| compound | space group | case | theory | remark | result |
|---|---|---|---|---|---|
| bixbyite In2O3 | - | vacancy–carbon defect pair (V_O–C_O), charge +1, spin 1/2, about C1 symmetry, nucleus: In with 4 O at 2.06 to 2.30 Å and 1 C at 2.12 Å, 2.12 Å from the atom with the most spin | PBEsol on HSE06 geometries | this charge is never the stable one; the isotropic part lacks core polarization | isotropic ¹¹⁵In hyperfine coupling a -260 MHz; axial ¹¹⁵In hyperfine coupling b (A∥ = a + 2b) 3.47 MHz |
| low-density non-crystalline InGaZnO4 (mass density 5.53 g/cm³) | - | O atom (bonded to 1 In, 1 Ga and 1 Zn; 2.87 Å from the defect) at interstitial H (charge -1; as H on metal; nearest metals Ga at 1.6 Å, In at 2.5 Å, In at 2.5 Å, Zn at 2.6 Å and Ga at 2.6 Å) | HSE06 on r2SCAN geometries | such values missed their lab check; a learned potential made the glass; usually not the lowest form at this charge | quadrupole coupling C_Q of ¹⁷O 4.86 MHz |
| initially bare Pt(111), after adsorbing 5.0 Cl per nm² | - | removal of one surface atom as PtCl4(g), 0.80 nm² cell | rev-vdW-DF2//r2SCAN+rVV10 | not checked against measurements; an upper bound; r2SCAN+rVV10's magnetism here may be an artefact | removal energy (at the easiest site found, with any ligands taken from the surface) 5.94 eV |
| V_Ti on the Si/Ti-terminated (001) surface of FeB-type TiSi | - | ideal cut, lowest-energy termination | r²SCAN | not checked against measurements; may include the magnetism of the slab's underside; uses lower magnetic states in which it wasn't relaxed; this ideal face wouldn't be stable in equilibrium | effective formation energy (against the bulk, stoichiometric crystal at 300 °C) 0.87 eV |
| gas-phase reaction Bi(NEt2)3 → BiH(NEt2)2 + EtN=CHMe | - | - | PBE0-D3(BJ) | - | magnitude of the transition state's imaginary frequency 831 cm-1; C-H distance in the transition state (breaking bond) 1.624 Å; Bi-N distance in the transition state (breaking bond) 2.579 Å; Bi-H distance in the transition state (forming bond) 2.069 Å |
| a-In-Ga-O (cation ratio In:Ga = 1:1) | - | O atom (bonded to 3 In and 1 Ga; 3.03 Å from the defect) at interstitial H (charge -1; as a hydroxyl; nearest metals Ga at 2.4 Å, Ga at 2.4 Å, Ga at 2.6 Å, In at 2.9 Å and In at 3.1 Å) | r²SCAN | such values missed their lab check; a learned potential made the glass; it may ionize in a larger cell; metals trap two of the electrons, and in HSE06 such forms are almost never as stable as charge +1; includes a lasting rearrangement of the glass | quadrupole coupling C_Q of ¹⁷O -2.12 MHz; field-gradient asymmetry η 0.34 |
| CH3CHCH2 on a tetragonal MoSi2(110) surface terminated by both Mo and Si atoms | - | - | detailed balance with unit sticking on rev-vdW-DF2 | this method missed its lab check on binding energies | log10 of the desorption rate constant in s⁻¹ (200 °C) 5.2; log10 of the desorption rate constant in s⁻¹ (300 °C) 7.5; log10 of the desorption rate constant in s⁻¹ (400 °C) 9.1 |
| O vacancy with added H near the amorphous SiO2/amorphous InGaZnO4 interface (model 2) | - | 1.7 Å into the amorphous SiO2 from interface 1 | r²SCAN | one site in one model; the passivant doesn't stay bonded at the defect; includes a wider rearrangement of the stack; an unsure charge correction; not checked against measurements | binding energy (positive if bound) relative to interstitial H 5.0 Å into the amorphous SiO2 (Fermi level at the CBM of amorphous InGaZnO4) 1.40 eV |
| gas-phase bond fission of IrO2I yielding IrOI + O | - | - | ωB97M-V//ωB97X-D3(BJ) | not checked against measurements; unsure, as CCSD(T) disagrees; includes a large, rough spin-orbit shift; a ground state's spin is unsure; spin-contaminated | bond dissociation energy at 0 K 4.94 eV |
| CuAu-I ordered GaInAs2 | P-4m2 | gallium antisite on the arsenic site (Ga_As), an ordered alloy, in its lowest form at each charge | r²SCAN | not checked against measurements | lowest principal value of the elastic dipole (positive if it expands the crystal) (charge 0) -9.5 eV; middle principal value of the elastic dipole (positive if it expands the crystal) (charge 0) 4.9 eV; highest principal value of the elastic dipole (positive if it expands the crystal) (charge 0) 6.3 eV |
| the gas-phase dissociation Al(O)Me⁺ → AlO + CH3⁺ | - | - | ωB97M-V//ωB97X-D3(BJ) | not checked against measurements | dissociation energy at 0 K 3.72 eV |
| tetragonal AlTi | P4/mmm | interstitial oxygen (O_i), under 1 bar of O2, if no compound forms | PBEsol on rescaled r2SCAN geometries | not checked against measurements; run without spin, though r2SCAN would give the crystal moments; beyond the dilute limit, so only a formal value | log10 of the solubility in O atoms per host atom (100 °C) 45.4; log10 of the solubility in O atoms per host atom (400 °C) 23.0; log10 of the solubility in O atoms per host atom (800 °C) 12.8 |
| gas-phase reaction Si(CH3)3(OCH3) + cyclo[NHSiH2NHSiH2] → Si(CH3)3(NHSiH2NHSiH2OCH3) | - | second reactant: a molecular model of a silazane ring of two Si; surface modeled: silicon nitride | ωB97X-D3(BJ) | a structure keeps a stray imaginary mode | reaction entropy at 298 K and 1 bar -155.0 J/(mol K); zero-point contribution to the reaction enthalpy 6.7 kJ/mol |
| splitting of CHCCHCHCHC* into co-products CCHCHCHC* and CH* on the (111) face of copper | - | - | rev-vdW-DF2 | - | C-C distance in the transition state (breaking bond) 2.19 Å; magnitude of the transition state's imaginary frequency (rigid slab) 231 cm-1; net Bader charge on the adsorbate in the transition state -1.32 e; zero-point correction to the forward barrier -0.07 eV |
| monoclinic (P21/c) Hf0.5Zr0.5O2 with Mg on 3.12% of the cation sites and compensating vacancies on 1.56% of the O sites | - | clamped to the polar phase's (111) plane at 0% biaxial strain, in its own lowest orientation, one quasi-random Zr16Hf15MgO63 cell | r²SCAN | not checked against measurements; the monoclinic phase is strongly distorted | shortest edge of the pseudocubic cell 5.082 Å; middle edge of the pseudocubic cell 5.188 Å; longest edge of the pseudocubic cell 5.408 Å |
| gas-phase reaction TiF2 → TiF + F | - | - | r2SCAN-D4//PBE0-D3(BJ) | - | bond dissociation enthalpy at 298 K 623.1 kJ/mol |